Formula	Symmetry	Method	Result
BiCa5	#65	r²SCAN	Bi-site Vzz -17.8 ×10²¹ V/m²; Bi quadrupolar asymmetry parameter ηQ 0.27; magnitude of the Bi quadrupole coupling constant 182 MHz; highest Bi NQR frequency 30.1 MHz
CeCs2Ge3O9	#176	r²SCAN	Ge-site Vzz -8.24 ×10²¹ V/m²; Ge quadrupolar asymmetry parameter ηQ 0.92; magnitude of the Ge quadrupole coupling constant 39.1 MHz; highest Ge NQR frequency 6.04 MHz
Al5W2	#127	r²SCAN	W-site Vzz -27.3 ×10²¹ V/m²; W quadrupolar asymmetry parameter ηQ 0.13
CoGa2NiY	#119	r²SCAN	Ni-site Vzz 0.29 ×10²¹ V/m²; Ni quadrupolar asymmetry parameter ηQ 0.85; magnitude of the Ni quadrupole coupling constant 1.13 MHz; highest Ni NQR frequency 0.631 MHz; Ga-site Vzz 4.26 ×10²¹ V/m²; Ga quadrupolar asymmetry parameter ηQ 0.20
Cl6CoMnTl2	#2	r2SCAN+U	Tl-site Vzz -2.19 ×10²¹ V/m²; Tl quadrupolar asymmetry parameter ηQ 0.38; Co-site Vzz 7.82 ×10²¹ V/m²; Co quadrupolar asymmetry parameter ηQ 0.02; magnitude of the Co quadrupole coupling constant 79.4 MHz; highest Co NQR frequency 17.0 MHz
AgZnIn2	Amm2	r²SCAN	Ag-site Vzz 4.98 ×10²¹ V/m²; Ag quadrupolar asymmetry parameter ηQ 0.26; Zn-site Vzz 3.94 ×10²¹ V/m²; Zn quadrupolar asymmetry parameter ηQ 0.06; magnitude of the Zn quadrupole coupling constant 11.6 MHz; highest Zn NQR frequency 3.48 MHz
Ru2Sc2Ti	#65	r²SCAN	Sc-site Vzz 0.85 ×10²¹ V/m²; Sc quadrupolar asymmetry parameter ηQ 0.45; magnitude of the Sc quadrupole coupling constant 4.53 MHz; highest Sc NQR frequency 0.950 MHz; Ti-site Vzz -1.05 ×10²¹ V/m²; Ti quadrupolar asymmetry parameter ηQ 0.04
ordered AgTe0.5Se1.5	#71	r²SCAN	Ag-site Vzz 0.66 ×10²¹ V/m²; Ag quadrupolar asymmetry parameter ηQ 0.61; Te-site Vzz -23.4 ×10²¹ V/m²; Te quadrupolar asymmetry parameter ηQ 0.00
Fe3Ga2La5	#199	r²SCAN	Fe-site Vzz 6.81 ×10²¹ V/m²; Fe quadrupolar asymmetry parameter ηQ 0.30; Ga-site Vzz 4.94 ×10²¹ V/m²; Ga quadrupolar asymmetry parameter ηQ 0.27; magnitude of the Ga quadrupole coupling constant 20.4 MHz; highest Ga NQR frequency 10.3 MHz
CoO8S2Tl	#12	r2SCAN+U	S-site Vzz -2.58 ×10²¹ V/m²; S quadrupolar asymmetry parameter ηQ 0.08; magnitude of the S quadrupole coupling constant 4.33 MHz; highest S NQR frequency 2.17 MHz
Ga2O7Si2	#14	r²SCAN	Ga-site Vzz -7.88 ×10²¹ V/m²; Ga quadrupolar asymmetry parameter ηQ 0.34; magnitude of the Ga quadrupole coupling constant 32.6 MHz; highest Ga NQR frequency 16.6 MHz; Si-site Vzz -2.31 ×10²¹ V/m²; Si quadrupolar asymmetry parameter ηQ 0.65
Rb2Au3Tl	Pmma	r²SCAN	Tl-site Vzz 20.4 ×10²¹ V/m²; Tl quadrupolar asymmetry parameter ηQ 0.03
Am2BaS4	#62	r2SCAN+rVV10	Ba-site Vzz -3.21 ×10²¹ V/m²; Ba quadrupolar asymmetry parameter ηQ 0.16; magnitude of the Ba quadrupole coupling constant 18.3 MHz; highest Ba NQR frequency 9.19 MHz
Pd3CuAl2	P4/mmm	r²SCAN	Cu-site Vzz 0.40 ×10²¹ V/m²; Cu quadrupolar asymmetry parameter ηQ 0.00; magnitude of the Cu quadrupole coupling constant 2.13 MHz; highest Cu NQR frequency 1.06 MHz; Al-site Vzz 0.04 ×10²¹ V/m²
BiP2Se3Y6	#12	r2SCAN+rVV10	Bi-site Vzz 3.62 ×10²¹ V/m²; Bi quadrupolar asymmetry parameter ηQ 0.05; magnitude of the Bi quadrupole coupling constant 36.9 MHz; highest Bi NQR frequency 6.15 MHz; P-site Vzz 0.58 ×10²¹ V/m²; P quadrupolar asymmetry parameter ηQ 0.86
CoMg6O8Zn	#123	r2SCAN+U	Zn-site Vzz 0.113 ×10²¹ V/m²; Zn quadrupolar asymmetry parameter ηQ 0.54; magnitude of the Zn quadrupole coupling constant 0.332 MHz; highest Zn NQR frequency 0.095 MHz; Co-site Vzz 10.8 ×10²¹ V/m²; Co quadrupolar asymmetry parameter ηQ 0.02
CoGe2Sr	#63	r²SCAN	Sr-site Vzz -5.03 ×10²¹ V/m²; Sr quadrupolar asymmetry parameter ηQ 0.82; magnitude of the Sr quadrupole coupling constant 37.1 MHz; highest Sr NQR frequency 5.83 MHz; Co-site Vzz -2.43 ×10²¹ V/m²; Co quadrupolar asymmetry parameter ηQ 0.33
Ga4PtY	#63	r²SCAN	Y-site Vzz 5.60 ×10²¹ V/m²; Y quadrupolar asymmetry parameter ηQ 0.50
STaV	#14	r²SCAN	Ta-site Vzz 16.9 ×10²¹ V/m²; Ta quadrupolar asymmetry parameter ηQ 0.38; magnitude of the Ta quadrupole coupling constant 1294 MHz; highest Ta NQR frequency 273 MHz; V-site Vzz 2.63 ×10²¹ V/m²; V quadrupolar asymmetry parameter ηQ 0.34
Sr2OIBr	C2/m	r2SCAN+rVV10	O-site Vzz -1.71 ×10²¹ V/m²; O quadrupolar asymmetry parameter ηQ 0.06; magnitude of the O quadrupole coupling constant 1.06 MHz; highest O NQR frequency 0.317 MHz; I-site Vzz -2.35 ×10²¹ V/m²; I quadrupolar asymmetry parameter ηQ 0.63
O8Ta2Te	#12	r²SCAN	Ta-site Vzz -13.3 ×10²¹ V/m²; Ta quadrupolar asymmetry parameter ηQ 0.05; magnitude of the Ta quadrupole coupling constant 1018 MHz; highest Ta NQR frequency 218 MHz; Te-site Vzz -8.58 ×10²¹ V/m²; Te quadrupolar asymmetry parameter ηQ 0.36
BrF2K	#166	r²SCAN	K-site Vzz 2.97 ×10²¹ V/m²; K quadrupolar asymmetry parameter ηQ 0.00; magnitude of the K quadrupole coupling constant 4.32 MHz; highest K NQR frequency 2.16 MHz; Br-site Vzz 151 ×10²¹ V/m²; Br quadrupolar asymmetry parameter ηQ 0.00
F8HfV2	#12	r2SCAN+U	Hf-site Vzz 20.9 ×10²¹ V/m²; Hf quadrupolar asymmetry parameter ηQ 0.11; magnitude of the Hf quadrupole coupling constant 1706 MHz; highest Hf NQR frequency 365 MHz; V-site Vzz 2.05 ×10²¹ V/m²; V quadrupolar asymmetry parameter ηQ 0.35
CHo5Si3	#193	r²SCAN	Si-site Vzz 3.94 ×10²¹ V/m²; Si quadrupolar asymmetry parameter ηQ 0.23; C-site Vzz -1.19 ×10²¹ V/m²; C quadrupolar asymmetry parameter ηQ 0.00